crystal & space group & case & functional & lowest optical phonon at the zone centre (negative if imaginary) [cm⁻¹] \\
\hline
ordered Si$_{0.5}$Ge$_{0.5}$ & P2$_1$/m, no. 11 & under biaxial strain of +1.2% in the (001) plane & Tersoff (force field) & 124.8 \\
TaMo$_2$CN$_2$ & Amm2, no. 38 & - & MACE-MPA-0 (machine-learned potential) & 131.4 \\
Cs2CuAlI6 & Fm-3m & - & PET-OMAD-S (machine-learned potential) & -31.00 \\
w-InN & - & biaxially strained by +1.5% in the (0001) plane, cell otherwise fixed & PBE+D3 & 84.33 \\
Ge3As4 & P63/m & - & PET-MAD-S 1.6 (machine-learned potential) & -74.49 \\
AgP$_2$ & P2$_1$/c, no. 14 & +1.5% [001]/[010] shear strain & DFT (PBE) & 50.64 \\
Sn2SSe & P4/mmm & +1.6% uniaxial strain along [100] & SevenNet-0 (machine-learned potential) & -122.7 \\
ScNbO$_4$ & P$\bar{4}$m2, no. 115 & under 9 GPa & PET-OMat-S (machine-learned potential) & -116.8 \\
ScPb$_2$TaO$_6$ & Amm2, no. 38 & ε = +1% along [001], all other strain components zero & MACE-MPA-0 (machine-learned potential) & 40.46 \\
rh-In$_2$O$_3$ & - & under biaxial strain of -2% in the (0001) plane & DFT (PBE) & 119.1 \\
ZnCo2Se4 & Fd-3m & - & MACE-MPA-0 (machine-learned potential) & 96.05 \\
Sc3SnGe & Pm-3m & - & DFT (r2SCAN) & 36.65 \\